First-principles data

LDA run on monoclinic Na₄SiGeO₆ (Cm, #8), neutral sodium vacancy defect (Vac_Na) (site 2 of 4), 24 atoms per supercell finished: total magnetic moment per cell = 1 μ_B, largest atomic spin magnetic moment = 0.180 μ_B
GGA-PBE run on NaBiSSe (R3m), (11-20) surface, 6.1 Å film finished: valence band maximum below the vacuum level = 4.6 eV
GGA-PBE run on HfSnS₂Se₂, two-dimensional structure finished: a = 3.727 Å, cell length b = 6.581 Å, mean distance to the closest neighbouring atom = 2.607 Å, thickness d from the bottommost to the topmost atom = 3.219 Å, mean bond length at the Hf site for 6-fold coordination = 2.639 Å
LAK run on trigonal PtS₂ (platinum disulphide) (P3̄m1, #164), two-dimensional structure, 2 layers thick finished: valence band maximum below the vacuum level = 5.9 eV
r²SCAN run on FeB-type HfSi (Pnma), neutral Hf interstitial, 32-atom cell, Hf-rich (remark: doubtful) finished: formation energy E_f = 7.2 eV
HSE run on In2GaAs3 (I-4m2), (100) surface, 4.2 Å film finished: calculated min. direct gap = 1.882 eV
GGA-PBEsol run on cubic GaB₃P₄ (P4̄3m, #215) (remark: doubtful: the gap is so narrow that the bands may be inverted) finished: hole eff. mass (directional harmonic avg.) = 0.237 m_e
GGA-PBE run on trigonal MnZnOS(112̄0) slab (P3m1, #156), 3.6 Å thick film finished: mean distance to the closest neighbouring atom = 2.004 Å, geometric slab thickness excluding atomic radii = 2.760 Å, smallest interatomic separation = 1.905 Å